We ran mBJ on orthorhombic Al$_3$InAs$_3$Sb [Amm2] and found that its electron effective mass is 0.13 m_e. We ran HSE06+D3(BJ) on triclinic C$_7$H$_3$ClN$_2$O$_2$ [P$\bar{1}$] (pressurized to 6 GPa) and found that its electron effective mass is 3.17 m_e.